crystal  case  functional  remark  static relative permittivity εr (lowest principal value)  second-largest principal static dielectric constant  largest principal zero-frequency dielectric constant
(111)-stacked superlattice of perovskite-structured SrTiO₃ and LaScO₃  1 and 1 cation planes in turn, stress-free, space group Pc, pseudocubic axes a ≤ b ≤ c, single domain at 0 K and fixed strain  r2SCAN+rVV10 with PBEsol's Born charges and ε∞  this method missed its lab check; the cell is polar, so this may be a frozen ferroelectric's response; omits the quantum motion that keeps real SrTiO3 non-polar  37.9  41.9  43.6
rutile-type TiO₂ with 2 substitutional Al on the Ti sublattice and 1 vacancy on the O sublattice per 16-formula-unit cell  single-domain epitaxial (110) film at 0 K, biaxial strain of +2%, fixed cell, most stable of the arrangements tested, Cm phase, ideal rutile frame with a ≤ b  LDA  the same calculation in r2SCAN+rVV10 missed its lab check; the rutile cell can't hold a distortion that may lower it; for one orientation of the dopants; the cell is polar, so this may be a frozen ferroelectric's response; undoped rutile TiO2 comes out much too soft  48.3  176  436
B1 MgO with 4 substitutional Be on the Mg sublattice per 16-formula-unit supercell  one quasi-random cell, (001) film clamped to the lattice of TiN, space group P1, pseudocubic axes a ≤ b, single domain at 0 K and fixed strain  LDA  the same calculation in r2SCAN+rVV10 missed its lab check; r2SCAN+rVV10 misses the rise in permittivity seen in real (Be,Mg)O films  8.70  9.58  11.6
O-site co-substituted SrHfO₃ perovskite (1 N + 1 F, 8-f.u. cell)  most stable configuration found, fully relaxed, P1 symmetry, pseudocubic a ≤ b ≤ c, clamped single-domain values at 0 K  LDA  the same calculation in r2SCAN+rVV10 missed its lab check  24.9  27.4  28.1
Zr-substituted rutile TiO₂ (1 Zr_Ti per 8-f.u. cell)  coherent (110) epilayer on MoO₂, Cm symmetry, axes referred to the ideal rutile cell, a ≤ b, monodomain, constant-strain response at 0 K  r2SCAN+rVV10 with PBEsol's Born charges and ε∞  this method missed its lab check; for one orientation of the dopants; the cell is polar, so this may be a frozen ferroelectric's response; undoped rutile TiO2 comes out much too soft  31.8  72.2  75.4
superlattice of alternating rutile TiO₂ and ZrO₂ layers in the (001) orientation  5 and 1 cation planes in turn, stress-free, space group Cmcm, the ideal rutile cell's axes a ≤ b, single domain at 0 K and fixed strain  LDA  the same calculation in r2SCAN+rVV10 missed its lab check; the rutile cell can't hold a distortion that may lower it; functionals disagree over twofold along one direction; undoped rutile TiO2 comes out much too soft  93.5  129  372
rutile-type TiO₂  (111) film at +2% biaxial strain, space group C2, the ideal rutile cell's axes a ≤ b, single domain at 0 K and fixed strain  r2SCAN+rVV10 with PBEsol's Born charges and ε∞  this method missed its lab check; functionals give different space groups; undoped rutile TiO2 comes out much too soft  155  191  690
superlattice of alternating rutile TiO₂ and SnO₂ layers in the (110) orientation  period of 2 + 2 cation planes, zero-stress cell, P-1 symmetry, axes of the ideal rutile cell with a ≤ b, single domain, constant strain, T = 0 K  r2SCAN+rVV10 with PBEsol's Born charges and ε∞  this method missed its lab check; undoped rutile TiO2 comes out much too soft  19.6  22.7  106
rutile-type TiO₂ with 2 substitutional Sc on the Ti sublattice and 1 vacancy on the O sublattice per 8-formula-unit cell  lowest arrangement found, (110) film clamped to the lattice of RuO2, space group Imm2, the ideal rutile cell's axes a ≤ b, single domain at 0 K and fixed strain  PBEsol  the same calculation in r2SCAN+rVV10 missed its lab check; for one orientation of the dopants; undoped rutile TiO2 comes out much too soft  18.4  35.8  46.1
perovskite (SrTiO₃)_4 containing 1 substitutional Zr at Ti positions  (110) epilayer lattice-locked to SrRuO₃, P1 symmetry, pseudocubic axes ordered a ≤ b, one domain, strain held constant at 0 K  r2SCAN+rVV10 with PBEsol's Born charges and ε∞  this method missed its lab check; a very soft mode makes the permittivity uncertain normal to the film; for one orientation of the dopants; the cell is polar, so this may be a frozen ferroelectric's response; omits the quantum motion that keeps real SrTiO3 non-polar  77.6  84.2  136
rutile-phase TiO₂ containing 2 Al and 1 Mo in place of Ti atoms per 8 formula units  energetically preferred among the configurations studied, no residual stress, space group No. 44 (Imm2), a ≤ b (ideal rutile host axes), monodomain at 0 K with strain held fixed  LDA  the same calculation in r2SCAN+rVV10 missed its lab check; the cell is polar, so this may be a frozen ferroelectric's response; undoped rutile TiO2 comes out much too soft  31.5  39.5  50.9
Ruddlesden-Popper phase Sr₃Ti₂O₇ with 1 Ba substituted for Sr in a cell of 2 formula units  stress-free, space group Cmmm, the ideal Ruddlesden-Popper cell's axes a ≤ b, single domain at 0 K and fixed strain  LDA  the same calculation in r2SCAN+rVV10 missed its lab check  27.4  131  135
Ti-site co-substituted CaTiO₃ perovskite (1 Sc + 1 Nb, 8-f.u. cell)  most stable configuration found, fully relaxed, P1 symmetry, pseudocubic a ≤ b ≤ c, clamped single-domain values at 0 K  LDA  the same calculation in r2SCAN+rVV10 missed its lab check; the cell is polar, so this may be a frozen ferroelectric's response; r2SCAN+rVV10 overestimates undoped CaTiO3's permittivity  139  177  247
perovskite (SrTiO₃)_8 containing 3 substitutional Hf at Ti positions  1 SQS cell, unstressed, sp. gr. P1, apc ≤ bpc ≤ cpc, monodomain, 0 K, const. strain  PBEsol  the same calculation in r2SCAN+rVV10 missed its lab check; the cell is polar, so this may be a frozen ferroelectric's response; omits the quantum motion that keeps real SrTiO3 non-polar  54.3  70.2  73.4
rutile-type TiO₂ with 2 substitutional Sc on the Ti sublattice and 1 vacancy on the O sublattice per 16-formula-unit cell  lowest-energy configuration found, relaxed to zero stress, space group P1, ideal rutile axes with a ≤ b, single domain at 0 K and constant strain  PBEsol  the same calculation in r2SCAN+rVV10 missed its lab check; the rutile cell can't hold a distortion that may lower it; a very soft mode makes the permittivity uncertain along one axis; the cell is polar, so this may be a frozen ferroelectric's response; undoped rutile TiO2 comes out much too soft  37.7  105  361
rutile-type TiO₂ with 2 substitutional Y on the Ti sublattice and 1 vacancy on the O sublattice per 8-formula-unit cell  most stable configuration found, (001)-oriented film, 0% in-plane biaxial strain, Imm2 symmetry, axes of the ideal rutile cell (a ≤ b), monodomain at 0 K and fixed strain  LDA  the same calculation in r2SCAN+rVV10 missed its lab check; undoped rutile TiO2 comes out much too soft  13.9  39.6  43.8
rutile-phase TiO₂ containing 1 Mg and 2 Ta in place of Ti atoms per 16 formula units  most stable arrangement identified, unstressed, Cm (No. 8), ideal rutile frame with a ≤ b, mechanically clamped monodomain at 0 K  LDA  the same calculation in r2SCAN+rVV10 missed its lab check; the rutile cell can't hold a distortion that may lower it; functionals disagree on how polar it is; the cell is polar, so this may be a frozen ferroelectric's response; undoped rutile TiO2 comes out much too soft  122  157  439
rutile-type TiO₂ with 1 substitutional Pb on the Ti sublattice and 1 vacancy on the O sublattice per 16-formula-unit cell  most stable arrangement identified, unstressed, Cm (No. 8), ideal rutile frame with a ≤ b, mechanically clamped monodomain at 0 K  PBEsol  the same calculation in r2SCAN+rVV10 missed its lab check; the rutile cell is partly reconstructed; the rutile cell can't hold a distortion that may lower it; the cell is polar, so this may be a frozen ferroelectric's response; undoped rutile TiO2 comes out much too soft  54.2  135  229
Sn-substituted rutile TiO₂ (1 Sn_Ti per 8-f.u. cell)  P1 structure, (101) film constrained to the MoO₂ lattice, directions refer to the ideal rutile cell, single-domain response at fixed strain and 0 K  LDA  the same calculation in r2SCAN+rVV10 missed its lab check; for one orientation of the dopants; the cell is polar, so this may be a frozen ferroelectric's response; undoped rutile TiO2 comes out much too soft  89.9  125  153
LaScO₃ in its perovskite form  monodomain Pnma phase, (110) film biaxially strained by -2%, pseudocubic setting with a ≤ b, fixed-strain response at 0 K  LDA  not checked against measurements  26.2  27.1  28.7
CaTiO₃ in its perovskite form  (001) film at +2% biaxial strain, space group Pmn21, pseudocubic axes a ≤ b, single domain at 0 K and fixed strain  LDA  the same calculation in r2SCAN+rVV10 missed its lab check; the cell is polar, so this may be a frozen ferroelectric's response; r2SCAN+rVV10 overestimates undoped CaTiO3's permittivity  72.8  78.6  103
anatase-type TiO₂–ZrO₂ superlattice with (100) stacking  1 and 1 cation planes in turn, stress-free, space group P21/m, the ideal anatase cell's axes, single domain at 0 K and fixed strain  PBEsol  the same calculation in r2SCAN+rVV10 missed its lab check  13.2  28.7  43.7
RP-phase Sr₃Ti₂O₇  (001) film at +3% biaxial strain, space group Cmc21, the ideal Ruddlesden-Popper cell's axes a ≤ b, single domain at 0 K and fixed strain  r2SCAN+rVV10 with PBEsol's Born charges and ε∞  this method missed its lab check; the cell is polar, so this may be a frozen ferroelectric's response  21.5  44.6  80.0
(111)-stacked superlattice of perovskite-structured SrTiO₃ and BaTiO₃  single R3m domain at 0 K, 1 then 1 cation planes repeated, cell clamped at its stress-free dimensions, pseudocubic axes c ≥ b ≥ a  r2SCAN+rVV10 with PBEsol's Born charges and ε∞  this method missed its lab check; functionals disagree over twofold along one direction; the cell is polar, so this may be a frozen ferroelectric's response; omits the quantum motion that keeps real SrTiO3 non-polar  60.6  132  132
rutile TiO2 with 1 Dy for Ti and 1 Ta for Ti in 8 formula units  lowest arrangement found, stress-free, space group Cm, the ideal rutile cell's axes a ≤ b, single domain at 0 K and fixed strain  PBEsol  the same calculation in r2SCAN+rVV10 missed its lab check; a very soft mode makes the permittivity uncertain along one axis; the cell is polar, so this may be a frozen ferroelectric's response; undoped rutile TiO2 comes out much too soft  82.4  103  397
rutile-phase TiO₂ containing 4 Sc and 4 Sb in place of Ti atoms per 8 formula units  lowest arrangement found, stress-free, space group Cmmm, the ideal rutile cell's axes a ≤ b, single domain at 0 K and fixed strain  r2SCAN+rVV10 with PBEsol's Born charges and ε∞  this method missed its lab check; undoped rutile TiO2 comes out much too soft  12.9  14.1  14.6
BaTiO₃ in its perovskite form  fully relaxed, space group R3m, pseudocubic a ≤ b ≤ c, single-domain response at constant strain, 0 K  LDA  the same calculation in r2SCAN+rVV10 missed its lab check; the cell is polar, so this may be a frozen ferroelectric's response  53.8  107  108
Ga-doped anatase TiO₂ with 1 Ga on the Ti sublattice and 1 H at interstitial sites per 8 f.u.  most stable ordering identified (P1), optimized at zero stress, undistorted anatase axes labeled so that a ≤ b, single-domain state at 0 K and fixed strain  LDA  the same calculation in r2SCAN+rVV10 missed its lab check  22.5  42.5  45.6
Ruddlesden-Popper Sr2ZrO4  (001) film at -2% biaxial strain, space group Pbca, the ideal Ruddlesden-Popper cell's axes a ≤ b, single domain at 0 K and fixed strain  r2SCAN+rVV10 with PBEsol's Born charges and ε∞  not checked against measurements  14.5  24.1  36.0
perovskite CaTiO3 with 1 Mg for Ti and 2 Ta for Ti in 8 formula units  lowest arrangement found, stress-free, space group P1, pseudocubic axes a ≤ b ≤ c, single domain at 0 K and fixed strain  LDA  the same calculation in r2SCAN+rVV10 missed its lab check; the cell is polar, so this may be a frozen ferroelectric's response; r2SCAN+rVV10 overestimates undoped CaTiO3's permittivity  52.2  121  176
RP-phase Sr₃Zr₂O₇  (001) film at 0% biaxial strain, space group Cmc21, the ideal Ruddlesden-Popper cell's axes a ≤ b, single domain at 0 K and fixed strain  PBEsol  not checked against measurements  19.2  29.1  36.0
perovskite-phase SrHfO₃ with Sc occupying 1 of the Hf sites and F occupying 1 of the O sites in 8 formula units  most stable configuration found, fully relaxed, P1 symmetry, pseudocubic a ≤ b ≤ c, clamped single-domain values at 0 K  r2SCAN+rVV10 with PBEsol's Born charges and ε∞  this method missed its lab check  23.1  26.2  27.5